1. intermetallic Fe2Pt3Al(010) surface (Cmmm, no. 65), film thickness 11.7 Å: r²SCAN E_vac − E_F 4.93 eV
2. intermetallic TiPdZn2(110) surface (F-43m, no. 216), film thickness 4.3 Å: HSE06 E_vac − E_F 4.31 eV
3. MoPt2Cu (P4/mmm), (110) surface, 5.8 Å film: GGA-PBEsol E_vac − E_F 5.06 eV
4. intermetallic Sc3Pt2Al(100) surface (Immm, no. 71), film thickness 5.3 Å: GGA-PBEsol E_vac − E_F 3.60 eV